formula	space group	case	functional	remark	result
regular Al–O bond, near-interface, Al₂O₃ on In₀.₅Ga₀.₅As(110)	-	1.8 Å into the amorphous Al2O3 from interface 1, the upper (110) face of In0.5Ga0.5As against Al2O3, total charge 0, reaction: Al-O + H2 → Al-H + H-O	RPBE	one path at one site in one model; may include a change elsewhere in the stack; no saddle lies above both ends; not checked against measurements	forward barrier 0.95 eV; reverse barrier 0.00 eV
amorphous oxide with a metal composition of In:Ga:Zn = 2:1:3	-	In atom (bonded to 6 O; to 5 O without the defect; 3.79 Å from the defect) at interstitial H (charge -1; as a hydroxyl; nearest metals Zn at 2.4 Å, Ga at 2.5 Å, Ga at 2.5 Å, Ga at 2.6 Å and Zn at 3.3 Å)	LAK on r²SCAN geometries	such values missed their lab check, which had only other elements; a learned potential made the glass; metals trap two of the electrons, and in HSE06 such forms are almost never as stable as charge +1; includes a lasting rearrangement of the glass	quadrupole coupling C_Q of ¹¹⁵In 203 MHz
molybdenum silicide (MoSi₂)	I4/mmm, tetragonal	Bᵢ defect, under 1 bar each of B2H6 and H2, if no compound forms	PBEsol on rescaled r²SCAN geometries	not checked against measurements	log10 of the solubility in B atoms per host atom (100 °C) -21.0; log10 of the solubility in B atoms per host atom (400 °C) -9.5; log10 of the solubility in B atoms per host atom (800 °C) -4.0
amorphous Ga-Zn-O with Ga:Zn = 2:1	-	O atom (bonded to 2 Ga and 1 Zn; 2.19 Å from the defect) at an O vacancy with one H 3.0 Å away (charge -1; as H on metal; the missing O was bonded to 2 Ga and 2 Zn; the metals nearest to the vacant site are Ga at 1.1 Å, Ga at 1.7 Å, Zn at 2.5 Å, Ga at 3.2 Å and Zn at 3.4 Å)	HSE06 on r²SCAN geometries	such values missed their lab check; a learned potential made the glass; metals trap two of the electrons; includes a lasting rearrangement of the glass	quadrupole coupling C_Q of ¹⁷O 5.14 MHz